First-principles data

* bare Cu(110) surface, surface Cu atom (bonded to 7 Cu, and to Cl and Mo of the adsorbate; 0.1 Å above the adsorbate-free surface's top heavy atom; one of 4 alike) beside the adsorbed product of the step MoCl5 → MoCl4* + Cl*, 0.93 nm⁻² coverage: PBEsol ΔSCF on r²SCAN+rVV10 geometries (remark: its lab check passed, but had no case like this; the product may have lower forms) Cu 2p3/2 binding energy (referenced to the Fermi level, calibrated to one measured line) 932.57 eV, Cu 2p3/2 chemical shift referenced to the substrate's own Cu 2p3/2 line -0.24 eV